Q: What does r²SCAN give for MgO$_3$Zn$_2$ in Cc?
A: The mean on-site force constant Φ$_{ii}$ of Mg is 219 N/m, the mean on-site force constant Φ$_{ii}$ of Zn is 176 N/m and the mean on-site force constant Φ$_{ii}$ of O is 209 N/m.

Q: What does r²SCAN+U give for Co$_2$O$_6$SbZn in P1?
A: The mean on-site force constant Φ$_{ii}$ of Zn is 128 N/m, the mean on-site force constant Φ$_{ii}$ of Co is 251 N/m, the mean on-site force constant Φ$_{ii}$ of Sb is 543 N/m and the mean on-site force constant Φ$_{ii}$ of O is 209 N/m.

Task: estimate the r²SCAN+rVV10 result for H$_2$Si in P2$_1$/m.
Answer: mean on-site force constant Φ$_{ii}$ of Si 339 N/m and mean on-site force constant Φ$_{ii}$ of H 109 N/m

Task: estimate the r²SCAN+rVV10 result for As$_2$Ca$_2$Mg in Cmc2$_1$.
Answer: mean on-site force constant Φ$_{ii}$ of Ca 73 N/m, mean on-site force constant Φ$_{ii}$ of Mg 100 N/m and mean on-site force constant Φ$_{ii}$ of As 102 N/m

Task: estimate the r²SCAN+rVV10 result for SeSr$_4$Te$_3$ in P2/c.
Answer: mean on-site force constant Φ$_{ii}$ of Sr 66 N/m, mean on-site force constant Φ$_{ii}$ of Te 72 N/m and mean on-site force constant Φ$_{ii}$ of Se 59 N/m

Task: estimate the r²SCAN result for B$_2$CRh$_2$Y in I4/mmm.
Answer: mean on-site force constant Φ$_{ii}$ of Y 81 N/m, mean on-site force constant Φ$_{ii}$ of Rh 247 N/m, mean on-site force constant Φ$_{ii}$ of B 224 N/m and mean on-site force constant Φ$_{ii}$ of C 331 N/m

Q: What does r²SCAN give for BaCuCrSe3 in P21/m?
A: The mean on-site force constant Φ$_{ii}$ of Ba is 67 N/m, the mean on-site force constant Φ$_{ii}$ of Cu is 60 N/m, the mean on-site force constant Φ$_{ii}$ of Cr is 134 N/m and the mean on-site force constant Φ$_{ii}$ of Se is 105 N/m.

Q: What does r²SCAN give for F$_6$IrPd in R$\bar{3}$?
A: The mean on-site force constant Φ$_{ii}$ of Pd is 200 N/m, the mean on-site force constant Φ$_{ii}$ of Ir is 784 N/m and the mean on-site force constant Φ$_{ii}$ of F is 145 N/m.

Task: estimate the r²SCAN+U+rVV10 result for CrMn$_5$O$_{12}$ in C2/m.
Answer: mean on-site force constant Φ$_{ii}$ of Mn 458 N/m, mean on-site force constant Φ$_{ii}$ of Cr 389 N/m and mean on-site force constant Φ$_{ii}$ of O 247 N/m

Q: What does r²SCAN give for Ag2MgCr2O8 in Amm2?
A: The mean on-site force constant Φ$_{ii}$ of Ag is 66 N/m, the mean on-site force constant Φ$_{ii}$ of Mg is 162 N/m, the mean on-site force constant Φ$_{ii}$ of Cr is 931 N/m and the mean on-site force constant Φ$_{ii}$ of O is 247 N/m.

Task: estimate the r²SCAN result for Zr2SnC MAX phase in P63/mmc.
Answer: mean on-site force constant Φ$_{ii}$ of Zr 221 N/m, mean on-site force constant Φ$_{ii}$ of Sn 98 N/m and mean on-site force constant Φ$_{ii}$ of C 198 N/m

Q: What does r²SCAN give for SrAs2O6 in P-31m?
A: The mean on-site force constant Φ$_{ii}$ of Sr is 110 N/m, the mean on-site force constant Φ$_{ii}$ of As is 597 N/m and the mean on-site force constant Φ$_{ii}$ of O is 276 N/m.

Q: What does r²SCAN give for Mg2ZnS3 in Cc?
A: The mean on-site force constant Φ$_{ii}$ of Mg is 116 N/m, the mean on-site force constant Φ$_{ii}$ of Zn is 105 N/m and the mean on-site force constant Φ$_{ii}$ of S is 136 N/m.

Task: estimate the r²SCAN+rVV10 result for Mg$_4$SSe$_2$Te in P$\bar{4}$m2.
Answer: mean on-site force constant Φ$_{ii}$ of Mg 96 N/m, mean on-site force constant Φ$_{ii}$ of Te 107 N/m, mean on-site force constant Φ$_{ii}$ of Se 110 N/m and mean on-site force constant Φ$_{ii}$ of S 114 N/m

Q: What does r²SCAN give for BaGa$_2$O$_4$ in P6$_3$?
A: The mean on-site force constant Φ$_{ii}$ of Ba is 91 N/m, the mean on-site force constant Φ$_{ii}$ of Ga is 384 N/m and the mean on-site force constant Φ$_{ii}$ of O is 226 N/m.

Q: What does r²SCAN+rVV10 give for AgGaSe$_4$Si in I$\bar{4}$?
A: The mean on-site force constant Φ$_{ii}$ of Ag is 54 N/m, the mean on-site force constant Φ$_{ii}$ of Ga is 157 N/m, the mean on-site force constant Φ$_{ii}$ of Si is 239 N/m and the mean on-site force constant Φ$_{ii}$ of Se is 141 N/m.

Task: estimate the r²SCAN+rVV10 result for C$_3$BiH$_9$ in P$\bar{1}$.
Answer: mean on-site force constant Φ$_{ii}$ of C 676 N/m, mean on-site force constant Φ$_{ii}$ of Bi 237 N/m and mean on-site force constant Φ$_{ii}$ of H 217 N/m

Q: What does r²SCAN+rVV10 give for BiOSbSr$_4$ in I4mm?
A: The mean on-site force constant Φ$_{ii}$ of Sr is 73 N/m, the mean on-site force constant Φ$_{ii}$ of Bi is 64 N/m, the mean on-site force constant Φ$_{ii}$ of Sb is 73 N/m and the mean on-site force constant Φ$_{ii}$ of O is 86 N/m.

Q: What does r²SCAN give for BeCd$_3$S$_4$ in I$\bar{4}$2m?
A: The mean on-site force constant Φ$_{ii}$ of Cd is 98 N/m, the mean on-site force constant Φ$_{ii}$ of Be is 112 N/m and the mean on-site force constant Φ$_{ii}$ of S is 138 N/m.

Q: What does r²SCAN+U give for B$_2$Mg$_3$MnO$_8$ in C2/m?
A: The mean on-site force constant Φ$_{ii}$ of Mg is 180 N/m, the mean on-site force constant Φ$_{ii}$ of Mn is 445 N/m, the mean on-site force constant Φ$_{ii}$ of B is 626 N/m and the mean on-site force constant Φ$_{ii}$ of O is 319 N/m.

Q: What does r²SCAN give for ClO$_4$Sb$_3$ in P2/c?
A: The mean on-site force constant Φ$_{ii}$ of Sb is 266 N/m, the mean on-site force constant Φ$_{ii}$ of O is 186 N/m and the mean on-site force constant Φ$_{ii}$ of Cl is 36 N/m.

Q: What does r²SCAN give for Ge$_2$NiY in Cmcm?
A: The mean on-site force constant Φ$_{ii}$ of Y is 90 N/m, the mean on-site force constant Φ$_{ii}$ of Ni is 151 N/m and the mean on-site force constant Φ$_{ii}$ of Ge is 140 N/m.

Task: estimate the r²SCAN+U result for H$_2$Mn$_3$O$_{16}$P$_4$Sr$_2$ in P2$_1$/c.
Answer: mean on-site force constant Φ$_{ii}$ of Sr 95 N/m, mean on-site force constant Φ$_{ii}$ of Mn 137 N/m, mean on-site force constant Φ$_{ii}$ of H 173 N/m, mean on-site force constant Φ$_{ii}$ of P 1023 N/m and mean on-site force constant Φ$_{ii}$ of O 345 N/m

Task: estimate the r²SCAN result for AuNi$_2$Sn$_4$ in R$\bar{3}$m.
Answer: mean on-site force constant Φ$_{ii}$ of Ni 108 N/m, mean on-site force constant Φ$_{ii}$ of Au 96 N/m and mean on-site force constant Φ$_{ii}$ of Sn 114 N/m

Q: What does r²SCAN give for D03 TaW$_3$?
A: The mean on-site force constant Φ$_{ii}$ of Ta is 313 N/m and the mean on-site force constant Φ$_{ii}$ of W is 294 N/m.

Q: What does r²SCAN give for zinc blende CdO?
A: The mean on-site force constant Φ$_{ii}$ of Cd is 142 N/m and the mean on-site force constant Φ$_{ii}$ of O is 153 N/m.

Task: estimate the r²SCAN result for Al.
Answer: mean on-site force constant Φ$_{ii}$ of Al 91 N/m

Q: What does r²SCAN+U give for Co2Pt2O7 in Fd-3m?
A: The mean on-site force constant Φ$_{ii}$ of Co is 118 N/m, the mean on-site force constant Φ$_{ii}$ of Pt is 729 N/m and the mean on-site force constant Φ$_{ii}$ of O is 248 N/m.

Task: estimate the r²SCAN+rVV10 result for CH$_3$NH$_3$AsO$_2$·H$_2$O in P2$_1$.
Answer: mean on-site force constant Φ$_{ii}$ of C 854 N/m, mean on-site force constant Φ$_{ii}$ of H 237 N/m, mean on-site force constant Φ$_{ii}$ of As 415 N/m, mean on-site force constant Φ$_{ii}$ of O 315 N/m and mean on-site force constant Φ$_{ii}$ of N 927 N/m

Q: What does r²SCAN+U give for CaFeO$_8$P$_2$Sr in P$\bar{1}$?
A: The mean on-site force constant Φ$_{ii}$ of Sr is 98 N/m, the mean on-site force constant Φ$_{ii}$ of Ca is 155 N/m, the mean on-site force constant Φ$_{ii}$ of Fe is 156 N/m, the mean on-site force constant Φ$_{ii}$ of P is 998 N/m and the mean on-site force constant Φ$_{ii}$ of O is 323 N/m.

Q: What does r²SCAN give for La3Pt4 in R-3?
A: The mean on-site force constant Φ$_{ii}$ of La is 86 N/m and the mean on-site force constant Φ$_{ii}$ of Pt is 60 N/m.

Task: estimate the r²SCAN result for Co$_2$InZr$_2$ in P4/mbm.
Answer: mean on-site force constant Φ$_{ii}$ of Zr 134 N/m, mean on-site force constant Φ$_{ii}$ of Co 118 N/m and mean on-site force constant Φ$_{ii}$ of In 105 N/m